Crystal & Case & Method & Remark & Nearest-neighbor distance of Ag [angstrom] \\
\hline
Ag_i in amorphous HfO$_{2}$ & total cell charge -1, mean over cells of the lowest-energy site & r2SCAN meta-GGA & this method missed its lab check; a learned potential made the glass; an electronic state is unsure & 2.31 \\
Ag_i in amorphous Ta$_{2}$O$_{5}$ & total cell charge -1, mean over cells of the lowest-energy site & r2SCAN meta-GGA & this method missed its lab check; a learned potential made the glass; charge or spin leaves the guest in some cells & 2.32 \\
an extra Ag atom in porous organosilicate glass (SiCOH) with two methyl groups to three Si & charge +1, mean over cells' lowest sites & r2SCAN meta-GGA & this method missed its lab check; the glass is a bond-switching model & 2.25 \\
Ag_i in amorphous Si$_{4}$O$_{5}$N$_{2}$ & total cell charge 0, mean over cells of the lowest-energy site & r2SCAN meta-GGA & this method missed its lab check; a learned potential made the glass; charge or spin leaves the guest in some cells & 2.16 \\